formula & symmetry & case & theory & remark & result \\
\hline
ordered Mg$_{0.25}$Cd$_{0.75}$Te & No. 215 & electron self-trapping & r²SCAN+rVV10 & no self-trapped carrier was found & energy gain upon self-trapping 0.00 eV \\
orthorhombic Bi2Se3 & Pnma & V on Bi's site, site 4c at 0.34 0.25 0.96 & HSE06 hybrid DFT & - & (+/0) CTL above the VBM 0.32 eV; (+/0) CTL below the CBM 1.21 eV; (0/−) CTL above the VBM 0.84 eV; (0/−) CTL below the CBM 0.69 eV \\